Simulation summary

DFT-HSE06 gives TaMnIrNi (Pmmm, #47) (in the VMnIrNi lattice) a calculated band gap of 0.00 eV. TPSSh gives LaY3Hf4O14 (R-3m, #166) (-1.5% (0001) biaxial strain) a calculated band gap of 4.59 eV. DFT-PBEsol gives CrRhF6 (P-31c, #163) a mean electron effective mass of 1.70 electron masses. SCAN+rVV10 gives Na6CrS4 (P63mc, #186) (non-spin-polarized) (remark: doubtful: it includes the strain energy of another functional's geometry) an energy relative to the ferromagnetic start of 2116 meV per Cr atom.